First-principles data

Q: What does rev-vdW-DF2 give for SiHCl$_3$* → SiCl$_3$* + H* on the Si-terminated tetragonal WSi$_2$(112) surface with 9.6 CO/nm² preadsorbed (slab cell with a surface area of 1.24 nm²) (remark: this method missed its lab check on clean surfaces' barriers; the layer has a lower arrangement that the search missed; the barrier may be far too high, as the path may not begin at the reactant's lowest pose; the saddle has no imaginary mode on a rigid slab; a structure isn't fully relaxed; the surface itself rearranges; counts from the reactant's rearranged layer; the top may be too high, as its layer is in a higher form than the reactant's; the search may have missed a lower arrangement of the layer; may include a further rebuilding of the surface; the layer is metastable; the saddle is mainly another motion than the bond's breaking)?
A: The transition-state energy referenced to the vapor-phase reactant is 1.14 eV and the E$_{TS}$(covered) − E$_{TS}$(clean), both relative to the gas phase is 1.08 eV.

Task: estimate the DFT-HSE06 result for a fluorine interstitial defect neighboring substitutional chlorine on the oxygen site in monoclinic zirconium(IV) oxide (charge state -1, total spin 1/2, O site with CN = 3 (avg. O–Zr 2.09 Å), point group ≈ C1).
Answer: spin population summed over all Cl atoms 0.02 electrons, spin population summed over all F atoms 0.01 electrons, spin population summed over all O atoms 0.26 electrons and spin population summed over all Zr atoms 0.71 electrons

Q: What does DFT-PBEsol give for the band of the antisymmetric Si-N stretch of NH2 bonded to two Si (one mode per cell) at the reacting site before the step N-MoF5* + N2H4 → N-MoF4(NHNH2)* + HF (earlier: MoF6 binds at N-H and loses F as HF; one surface proton had also moved) on β-Si3N4(0001) with 6.0 NH2 and 6.0 NH per nm² (1.5 nm² cell) (remark: not checked against measurements; less sure, as it couples to atoms that were held; rough, from few k-points)?
A: The sum of the two in-plane components of the infrared intensity per cell is 200 km/mol.

Task: estimate the DFT-r2SCAN result for substitutional sulfur on the oxygen site neighboring substitutional lanthanum on the hafnium site in baddeleyite-type hafnium(IV) oxide (-1 charge state, on the oxygen site with 3 hafnium neighbors between 2.04 and 2.14 Å) (remark: such values missed their lab check).
Answer: defect-induced change in the 1s binding energy of one oxygen atom 3.8 Å from the center of the defect (initial-state model, relative to the perfect crystal) -0.15 eV and defect-induced change in the 1s binding energy of one oxygen atom 3.9 Å from the center of the defect (initial-state model, relative to the perfect crystal) -0.42 eV

Q: What does DFT-HSE06 give for substitutional copper on the magnesium site in Mg$_3$CdTe$_4$ in P$\bar{4}$3m (ordered phase of the alloy) (remark: spin-orbit coupling matters here, and is left out; less sure for a partly filled d or f shell; a charge may not be stable; the host's gap may be too narrow; this method missed its lab check)?
A: The donor level (+/0) above E$_v$ is 0.06 eV and the donor level (+/0) below E$_c$ is 2.69 eV.

Task: estimate the r2SCAN+rVV10 result for a surface Ge atom (bonded to Si and 2 Ge, and to Mo of the adsorbate; 0.5 Å below the adsorbate-free surface's top heavy atom) beside reacted Mo(CO)6 (split into C5MoO5 (on Ge and Si) and CO (on Si)) on bare Si0.5Ge0.5(100), with buckled dimers (p(2×2)) (coverage 0.82 per nm²) (remark: one random arrangement of the alloy; other products may be lower).
Answer: bond length d(Ge-Si) 2.34 Å, smallest bonded Ge–Ge distance 2.44 Å, length of the longest germanium–germanium bond 2.45 Å and surface–adsorbate Ge–Mo bond length 2.75 Å

Q: What does ωB97M-V//r2SCAN+rVV10 give for the reaction O-InMe(dmp)* + O3 → O-In(dmp)(OOOMe)* (oxidant's insertion; following O-H* + InMe2(dmp) → O-InMe(dmp)* + CH4; the grafted In is bonded to one O of the surface; dmp = 3-dimethylaminopropyl) on α-cristobalite SiO$_2$(101) with single silanols (one OH per surface Si) at 4.9 per nm² (in-plane supercell area 1.63 nm²) (remark: not checked against measurements)?
A: The E(product) − E(separated reactants) is -3.19 eV.

Task: estimate the r2SCAN+rVV10//rev-vdW-DF2 result for the reaction CuCl* + Si(CH3)3* → Cu* + SiCl(CH3)3* on Cu(111) (remark: this method puts whole depositions too far uphill).
Answer: energy change of the surface reaction, each species adsorbed on its own 0.48 eV

Q: What does r2SCAN+rVV10 give for the removal of one surface atom as NH3(g) on NbN(100) slab, initially bare, with H surface coverage of 7.7 atoms per square nanometre (0.78 nm² slab cell) (remark: not checked against measurements; a rebuilt layer, which a real surface needn't reach; an upper bound)?
A: The energy required for removal at the least strongly held site found, any ligands being taken from the surface is 1.46 eV.

Task: estimate the PBEsol at r2SCAN's lattice result for a nitrogen interstitial neighboring substitutional boron on the aluminum site in aluminium nitride (Cs geometry, charge q = +3) (remark: the structure may be metastable in r2SCAN).
Answer: shortest N–N bond length at the defect 1.303 Å and average B–N bond length over 3 bonds to the defect B 1.461 Å

Q: What does r2SCAN + Kubo-Greenwood on PBEsol geometries give for randomly placed Co atoms on Al sites in aluminium in Fm$\bar{3}$m (defect-to-lattice-site ratio 2.9:100, initial spin moments aligned parallel, no thermal displacements, directional average, majority and minority spin channels as parallel resistors) (remark: spin mixing could raise it; this functional tends to overestimate metals' moments)?
A: The residual electrical resistivity is 9.1 μΩ cm and the ρ$_{res}$/c (c = defect concentration) is 3.2 μΩ cm per % of sites.

Task: estimate the PBEsol on r2SCAN geometries result for an extra Nb atom in amorphous W64B20N16 (relaxed from the largest voids, mean over sites) (remark: not checked against measurements; a learned potential made the glass).
Answer: solution energy referenced to bulk Nb -0.19 eV